HSE06@PBE run on bridgmanite (magnesium metasilicate), (001) surface plane, 4.8 Å film finished: ionization potential = 7.36 eV